Ge1 Hf1 Se1 (P4/nmm); r²SCAN+rVV10; hyperbolic bandwidth: 0.45 eV; chroma C*: 2; color coordinate L*: 70; a* (CIE 1976 L*a*b*): -1; b* value: -2; plasma energy (minimum over polarisation directions): 1.11 eV
Na1 Sn2 (P6/mmm); anisotropic Eliashberg theory in r²SCAN; anisotropic Eliashberg T_c (r2SCAN): 4.3 K
As1 Cs3 O4 (Pnma); HSE; calculated bandgap: 5.28 eV
ThPd2B2C (I4/mmm); anisotropic Eliashberg theory in PBEsol; T_c obtained by solving the anisotropic Eliashberg equations: 12.0 K; vs experiment: superconducting temperature 14.5 K (LuNi2B2C type)
Ca1 H1 I1 Se1 (P6_3mc); r²SCAN+rVV10; D_calc: 3.53 g/cm3; ΔE vs. competing phases: 40 meV/atom; crystal binding energy relative to isolated atoms: 3.42 eV per atom
Li2SiF6 (P-31m); r²SCAN; formation energy: -3.35 eV per atom; vs experiment: Li2SiF6 (P321): formation enthalpy -2880 kJ/mol (298.15 K)
B3 Be2 (R-3m); r²SCAN+rVV10; V/N: 7.1 Å3/atom
Mg3N2 (P-3m1); a calculation of effective masses (r²SCAN on HSE06's structure, without spin-orbit coupling); average hole effective mass (r2SCAN): 0.79 m0; conduction-band density of states effective mass: 0.21 m0; smallest principal value of the conduction-band effective mass tensor: 0.18 m0; largest principal value of the conduction-band effective mass tensor: 0.24 m0; splitting between the lowest and next conduction bands at the conduction band minimum: 3.40 eV; hole density-of-states effective mass: 1.88 m0
Ba1 Cd1 O2 (Cmcm); r²SCAN; calculated bandgap: 1.51 eV
K4ZrTe3Se (Pnma); r²SCAN+rVV10; calculated bandgap: 2.67 eV
C2 Ir1 Y1 (Amm2); linear response in PBEsol; dimensionless e-ph coupling constant: 0.39
CaZn(SCN)4 (C2), wavelength: 1064; crystal optics for second-harmonic generation (r²SCAN's bands, shifted to HSE06's gap); walk-off angle along the optimal phase-matching direction at 1064 nm: 5.5 °; double refraction for 1064 nm light: 0.311; minimum phase-matchable second-harmonic wavelength λ_SH: 278 nm